First-principles data

beta-carborundum, defect pair of B replacing C and N replacing C, 3C polytype, charge +1, spin 1/2, about Cs symmetry, nucleus: Si with 3 C at 1.89 Å and 1 B at 1.94 Å, 1.94 Å from the atom with the most spin | DD-PBE0 on HSE06 geometries (remark: the isotropic part lacks core polarization) | ²⁹Si isotropic hf coupling (A_xx + A_yy + A_zz)/3: 18.3 MHz | anisotropic HF interaction constant b for ²⁹Si (defined by A∥ = a + 2b): 0.46 MHz